Computed values

| Compound | Space group | Case | Theory | Remark | Result |
|---|---|---|---|---|---|
| Cu | Fm-3m | vanadium (V, which isn't a vacancy) on Cu's site | RPBE | the same calculation in PBEsol missed its lab check | isotropic principal value of the elastic dipole (positive if it expands the crystal) 2.7 eV |
| rock-salt TiC | Fm-3m | Sb on Ti's site | PBEsol | not checked against measurements | isotropic principal value of the elastic dipole (positive if it expands the crystal) 10.1 eV |
| molybdenum | Im-3m | substitutional Ge dopant (GeMo) | RPBE | the same calculation in PBEsol missed its lab check | isotropic principal value of the elastic dipole (positive if it expands the crystal) -2.0 eV |
| 3C-carborundum | F-43m | substitutional Mn on the Si site (MnSi), global-minimum configuration found for each charge state | r2SCAN | not checked against measurements | isotropic principal value of the elastic dipole (positive if it expands the crystal) (charge +1, Fermi level at the valence band top) 1.4 eV |
| L12 scandium trialuminide | - | substitutional Zn on the Sc site (ZnSc) | RPBE | not checked against measurements | isotropic principal value of the elastic dipole (positive if it expands the crystal) 0.1 eV |
| diamond-cubic Ge | Fd-3m | interstitial Li, in the lowest form on its migration path | HSE06 | the same calculation in r2SCAN missed its lab check | isotropic principal value of the elastic dipole (positive if it expands the crystal) (charge +1, Fermi level at the valence band top) 3.8 eV |
| fcc cobalt metal | - | substitutional Ti dopant (TiCo) | PBEsol | the same calculation in RPBE missed its lab check | isotropic principal value of the elastic dipole (positive if it expands the crystal) 4.5 eV |
| B2 NiAl | Pm-3m | Mg on Al's site | RPBE | not checked against measurements | isotropic principal value of the elastic dipole (positive if it expands the crystal) 3.5 eV |
| magnesia | Fm-3m | missing Mg atom (VMg), global-minimum configuration found for each charge state | r2SCAN | not checked against measurements | isotropic principal value of the elastic dipole (positive if it expands the crystal) (charge -2, Fermi level at the valence band top) 4.4 eV |
| face-centered cubic iridium | - | vacancy (VIr) | PBEsol | this method missed its lab check | isotropic principal value of the elastic dipole (positive if it expands the crystal) -12.6 eV |
| zinc-blende SiGe | F-43m | interstitial Ag, an ordered alloy, in the lowest form on its migration path | r2SCAN | not checked against measurements | isotropic principal value of the elastic dipole (positive if it expands the crystal) (charge +1, Fermi level at the valence band top) 8.8 eV |
| zincblende gallium(III) arsenide | F-43m | substitutional Ge on the As site (GeAs), global-minimum configuration found for each charge state | HSE06 | - | isotropic principal value of the elastic dipole (positive if it expands the crystal) (charge -1, Fermi level at the valence band top) 0.8 eV |